Computed values

monoclinic HfO<sub>2</sub> (space group P2<sub>1</sub>/c), hafnium-site copper (CuHf), overall spin moment 1 μB when the defect charge is -2, 0 μB when it is -3 / DFT (r2SCAN) (remark: such barriers missed their lab check, and real ones can be far lower) / classical barrier to electron trapping by the defect in charge state -2, from configuration-coordinate curves 0.01 eV / nonradiative electron capture barrier in the Marcus approximation, charge state -2 before capture 0.00 eV
α-GaN, gallium-site platinum (PtGa), overall spin moment 2 μB when the defect charge is -1, 1 μB when it is -2 / hybrid DFT (HSE06) (remark: the carrier changes its orbital on the way; such barriers missed their lab check, and real ones can be far lower) / classical barrier to electron trapping by the defect in charge state -1, from configuration-coordinate curves 0.14 eV / nonradiative electron capture barrier in the Marcus approximation, charge state -1 before capture 0.12 eV / Marcus hole-capture barrier, q = -2 1.71 eV